Computed values

V_O near the SiO2/Si(110) interface, 5.0 Å into the amorphous SiO2 from interface 1, total charge 0, reaction: Si-Si + a free H atom → Si• + H-Si, or a bridge of H / r2SCAN+rVV10 (remark: one path at one site in one model; not checked against measurements) / EIS relative to neutral site + free H atom -0.11 eV / TS energy vs. the neutral site alone plus a free H atom 0.84 eV / energy of the final state relative to the neutral site alone and an isolated H atom -1.57 eV